Computed values

compound	symmetry	case	functional	remark	result
wurtzite GaN	#186	nickel replacing gallium, charge -1, spin 1, about C1 symmetry, nucleus: N with 3 Ga at 1.90 to 1.92 Å and 1 Ni at 2.01 Å, 2.01 Å from the atom with the most spin, the lower in isotropic coupling's size of 2 such	HSE	-	a_iso(¹⁴N) 6.06 MHz; b(¹⁴N) in A∥ = a + 2b 1.47 MHz; CQ(¹⁴N) -1.00 MHz; asymmetry parameter of the electric-field-gradient (EFG) tensor 0.17; spin density integrated over the atom's Voronoi cell 0.056 electrons; site-projected net spin of s character (PAW sphere) 0.004 electrons
β-Si3N4	P63/m	Cr on Si's site, charge +1, spin 1/2, about Cs symmetry, nucleus: N with 3 Si at 1.72 to 1.74 Å, 3.38 Å from the atom with the most spin, mean of 2 alike	HSE	-	a_iso(¹⁴N) -0.44 MHz; b(¹⁴N) in A∥ = a + 2b -0.45 MHz; CQ(¹⁴N) -2.16 MHz; asymmetry parameter of the electric-field-gradient (EFG) tensor 0.03; spin density integrated over the atom's Voronoi cell -0.009 electrons; spin-up minus spin-down p occupation in the atom's PAW sphere -0.007 electrons
wurtzite AlN	#186	oxygen replacing nitrogen, charge 0, spin 1/2, about Cs symmetry, nucleus: N with 4 Al at 1.87 to 1.89 Å, 1.89 Å from the atom with the most spin, mean of 4 alike	HSE	this charge is never the stable one	a_iso(¹⁴N) 32.0 MHz; b(¹⁴N) in A∥ = a + 2b 1.79 MHz; CQ(¹⁴N) -0.19 MHz; asymmetry parameter of the electric-field-gradient (EFG) tensor 0.87; spin density integrated over the atom's Voronoi cell 0.053 electrons; site-projected net spin of s character (PAW sphere) 0.010 electrons
sinoite (Si2N2O)	-	hydrogen at an interstitial site neighboring an oxygen-on-nitrogen antisite defect, charge +1, spin 1/2, about C1 symmetry, nucleus: N with 3 Si at 1.69 to 1.75 Å, 2.53 Å from the atom with the most spin	PBEsol on HSE06 geometries	this charge is never the stable one	a_iso(¹⁴N) 7.00 MHz; b(¹⁴N) in A∥ = a + 2b 2.13 MHz; CQ(¹⁴N) -2.13 MHz; spin density integrated over the atom's Voronoi cell 0.037 electrons